Simulation summary

Within DFT (LDA), hexagonal-diamond Ge(11-20) surface (space group No. 194) (8.0 Å layer with hydrogen surface passivation) is found to have a calculated smallest direct gap of 1.576 eV.